Simulation summary

Ba2SrCl6 (barium strontium chloride) (space group P-62m, No. 189), Se substituting for Cl (12-fold site), sublattice concentration 1/36 by AM05 (remark: doubtful: it includes the strain energy of another functional's geometry) => substitutional energy 3.7 eV
GaIn2As2Sb (space group Pmm2, No. 25), Sn substituting for Ga (next to 4 As), sublattice concentration 1/4 by MACE-MPA-0 (machine-learned potential) => substitutional energy 0.8 eV
AlB2-type yttrium diboride (space group P6/mmm, No. 191), Rh substituting for Y, sublattice concentration 1/8 by LDA (remark: doubtful: it includes the strain energy of another functional's geometry) => substitutional energy 1.3 eV
skutterudite iridium triphosphide, As substituting for P, sublattice concentration 1/24 by r2SCAN+rVV10+SOC => substitutional energy 0.5 eV
Si (space group Ia-3), Ga substituting for Si, 1 in 64 by PBEsol => substitutional energy 0.2 eV
intermetallic YMnCo4 (space group F-43m, No. 216), Fe substituting for Mn, sublattice concentration 1/4 by HSE06 => substitutional energy 0.1 eV
Hg2GeTe4 (space group I-4, No. 82), Au substituting for Hg (site 2 of 2), sublattice concentration 1/10 by SCAN (remark: doubtful: it includes the strain energy of another functional's geometry) => substitutional energy 0.4 eV
intermetallic SrIn6Ga2 (space group P4/mmm, No. 123), Zn substituting for Ga, sublattice concentration 1/8 by MACE-MPA-0 (machine-learned potential) => substitutional energy 0.1 eV
In2PAs (space group P3m1, No. 156), Sb substituting for P (site 3 of 4), sublattice concentration 1/12 by AM05 (remark: doubtful: it includes the strain energy of another functional's geometry) => substitutional energy 0.3 eV
intermetallic Sr2Au3Zn4Al (space group C222, No. 21), Ag substituting for Au (5-fold site), sublattice concentration 1/9 by N12 (remark: doubtful: it includes the strain energy of another functional's geometry) => substitutional energy 0.8 eV
chalcopyrite-type CuPN2, Nb substituting for Cu, sublattice concentration 1/10 by r2SCAN+rVV10 => substitutional energy 3.0 eV
PbCsCl2Br (space group Cmmm, No. 65), Au substituting for Pb, sublattice concentration 1/6 by HSE06 (remark: doubtful) => substitutional energy 3.5 eV
ScIn2Al3N6 (scandium indium aluminum nitride) (space group Cm, No. 8), Cd substituting for Al (site 2 of 3), sublattice concentration 1/9 by PET-OMat-S (machine-learned potential) => substitutional energy 4.8 eV
Ni3PtGeSi3 (space group R3, No. 146), Al substituting for Ge, sublattice concentration 1/4 by r2SCAN => substitutional energy -1.8 eV
wurtzite ZnTe (space group P63mc), Sc substituting for Zn, 1 in 18 by LDA (remark: doubtful: it includes the strain energy of another functional's geometry) => substitutional energy -0.5 eV
Ba3ScTi2O9 (barium scandium titanium oxide) (space group P-3m1, No. 164), Sn substituting for Ti, sublattice concentration 1/4 by PBEsol (remark: doubtful) => substitutional energy 4.6 eV
Al4GaNAs4 (space group Cm, No. 8), Si substituting for As (site 1 of 4), sublattice concentration 1/20 by PBEsol => substitutional energy 1.7 eV
BaHfV2O8 (space group P-3m1), W substituting for V, 1 in 6 by r2SCAN (remark: doubtful) => substitutional energy 2.2 eV
intermetallic LaPdIn4Ga2 (space group P4/mmm, No. 123), Cd substituting for In, sublattice concentration 1/16 by PET-OMAD-S (machine-learned potential) => substitutional energy -0.1 eV
Ga3Al5P8 (gallium aluminum phosphide) (space group Amm2, No. 38), Zn substituting for Ga (site 2 of 2), sublattice concentration 1/6 by PET-OMAD-S (machine-learned potential) => substitutional energy 0.8 eV
Ta5As2P3 (space group P-6m2, No. 187), Ge substituting for As, sublattice concentration 1/6 by HSE06 => substitutional energy 1.4 eV
intermetallic Ti2Ir3Rh3 (space group P-6m2, No. 187), vanadium substituting for Ti (site 2 of 2), sublattice concentration 1/6 by r2SCAN+rVV10 => substitutional energy 0.9 eV
SnGeSe3 (space group P-31m, No. 162), Bi substituting for Sn, sublattice concentration 1/6 by rev-vdW-DF2 => substitutional energy -0.1 eV
Sc4AsSb3 (space group Cmmm, No. 65), Se substituting for Sb (site 2 of 2), sublattice concentration 1/12 by r2SCAN+D3(BJ) (remark: doubtful: it includes the strain energy of another functional's geometry) => substitutional energy -1.8 eV